Computed values

compound	symmetry	method	result
monoclinic BaMgB₂O₅	C2, no. 5	PBEsol	G_H 25.98 GPa; isotropic Young's modulus in the Voigt–Reuss–Hill (VRH) scheme 67.66 GPa; Poisson's ratio (Voigt–Reuss–Hill average) 0.302; polycrystalline P-wave velocity 4.942 km s⁻¹; polycrystalline shear wave velocity 2.632 km s⁻¹
tetragonal copper zinc tin sulfide (Cu₂ZnSnS₄)	I4̄2m, no. 121	PET-OMAD-S (machine-learned potential)	G_H 27.79 GPa; isotropic Young's modulus in the Voigt–Reuss–Hill (VRH) scheme 74.35 GPa; c11 97.58 GPa; c12 66.46 GPa; c13 65.39 GPa; c33 97.40 GPa
cubic MoW₃O₈	Pm3̄m, no. 221	HSE06	G_H 192.6 GPa; isotropic Young's modulus in the Voigt–Reuss–Hill (VRH) scheme 481.2 GPa; highest zone-center phonon frequency of the computed cell 723.0 cm⁻¹; maximum site-projected spin moment 1.512 Bohr magnetons; Poisson's ratio (Voigt–Reuss–Hill average) 0.250; polycrystalline P-wave velocity 7.292 km s⁻¹
trigonal CsRb₂ScP₂O₈	P3̄m1, no. 164	SevenNet-l3i5 (machine-learned potential)	G_H 29.18 GPa; isotropic Young's modulus in the Voigt–Reuss–Hill (VRH) scheme 74.96 GPa; c11 137.5 GPa; c12 44.07 GPa; c13 36.34 GPa; c33 59.70 GPa
tetragonal YCu₂Si₂	I4/mmm, no. 139	PET-OMAD-S (machine-learned potential)	G_H 70.78 GPa; isotropic Young's modulus in the Voigt–Reuss–Hill (VRH) scheme 176.4 GPa; c11 206.8 GPa; c12 51.99 GPa; c13 78.78 GPa; c33 214.3 GPa
monoclinic tristrontium tungstate (Sr₃WO₆)	C2/m, no. 12	PET-OMat-S (machine-learned potential)	G_H 37.14 GPa; isotropic Young's modulus in the Voigt–Reuss–Hill (VRH) scheme 99.47 GPa; highest zone-center phonon frequency of the computed cell 765.9 cm⁻¹; Poisson's ratio (Voigt–Reuss–Hill average) 0.339; polycrystalline P-wave velocity 5.112 km s⁻¹; polycrystalline shear wave velocity 2.522 km s⁻¹
cubic MgHfPtZn	F4̄3m, no. 216	MACE-MPA-0 (machine-learned potential)	G_H 53.25 GPa; isotropic Young's modulus in the Voigt–Reuss–Hill (VRH) scheme 139.7 GPa; c11 166.9 GPa; c12 102.1 GPa; c44 74.28 GPa; Poisson's ratio (Voigt–Reuss–Hill average) 0.312
orthorhombic Na₃NbS₂Se₂	Fmm2, no. 42	PET-OMAD-S (machine-learned potential)	G_H 8.48 GPa; isotropic Young's modulus in the Voigt–Reuss–Hill (VRH) scheme 22.83 GPa; Poisson's ratio (Voigt–Reuss–Hill average) 0.346; polycrystalline P-wave velocity 3.280 km s⁻¹; polycrystalline shear wave velocity 1.592 km s⁻¹; θ_D from the mean sound velocity 185.1 K